First-principles data

According to r²SCAN, zinc atom in place of scandium at the Σ5 [001](310) symmetric tilt grain boundary in L12 Al3Sc (solute on the Sc site 2.4 Å away from the interface plane, boundary area of 1.06 nm² per solute atom) (remark: not checked against measurements) has an E_seg vs. substitutional solute in bulk Al3Sc (E_seg < 0: segregation favored) of -0.66 eV.